{"formula": "AlCl3 adsorbed on Al-terminated RuAl(100) precovered with 1.9 PF3 per nm²", "case": "1.07 nm² cell", "xc": "rev-vdW-DF2", "shortest bond from adsorbate Al to surface Ru [Å]": 2.52, "shortest bond from adsorbate Al to surface Al [Å]": 2.79, "shortest bond from adsorbate Cl to surface Al [Å]": 2.35, "longest Al-Cl bond length within the adsorbate [Å]": 2.31}